First-principles data

Compound & Space group & System & expt. & Theory & Result \\
\hline
InGa$_4$AlP$_6$ & Pmm2 & neutral phosphorus vacancy ($\mathrm{V_{P}}$) (site 1 of 6), 24-atom simulation cell & - & GGA-PBEsol & calculated largest energy gap near the Fermi level 0.410 eV; calculated highest occupied to lowest unoccupied eigenvalue gap 0.000 eV \\
AgNCO & P2$_1$/m & - & - & r2SCAN+D3(BJ) & calculated largest energy gap near the Fermi level 2.317 eV; calculated highest occupied to lowest unoccupied eigenvalue gap 2.317 eV \\
hexagonal HoH$_3$O$_3$ & - & neutral holmium vacancy ($\mathrm{V_{Ho}}$), 28-atom simulation cell & - & HSE03 & calculated largest energy gap near the Fermi level 1.038 eV; calculated highest occupied to lowest unoccupied eigenvalue gap 0.393 eV; total spin moment per cell 15 μB; largest atomic spin magnetic moment 4.505 μB \\
Bi2SiO5 & Cmc21 & - & - & HSE & calculated largest energy gap near the Fermi level 4.022 eV; calculated highest occupied to lowest unoccupied eigenvalue gap 4.022 eV \\
NaBaHgBi & F-43m & neutral Hg vacancy, 32-atom cell & - & HSE & calculated largest energy gap near the Fermi level 1.113 eV; calculated highest occupied to lowest unoccupied eigenvalue gap 1.113 eV \\
Sr$_4$PbO$_5$ & I4 & neutral antisite strontium on the lead sublattice ($\mathrm{Sr_{Pb}}$), 40-atom simulation cell & - & mTASK & calculated largest energy gap near the Fermi level 4.483 eV; calculated highest occupied to lowest unoccupied eigenvalue gap 4.483 eV \\
ordered W$_{0.25}$Mo$_{0.75}$Se$_{1.75}$Te$_{0.25}$ & Pm & - & - & GW (G₀W₀@r2SCAN) & calculated largest energy gap near the Fermi level 1.254 eV; calculated highest occupied to lowest unoccupied eigenvalue gap 1.254 eV \\
Mg2GeO4 & Fd-3m & Si substituting for O, 1 in 32 & Mg2GeO4 (spinel, Fd-3m): optical gap = 5.1 eV (film, spectroscopic ellipsometry) & evGW0@r2SCAN & calculated largest energy gap near the Fermi level 2.785 eV; calculated highest occupied to lowest unoccupied eigenvalue gap 2.785 eV \\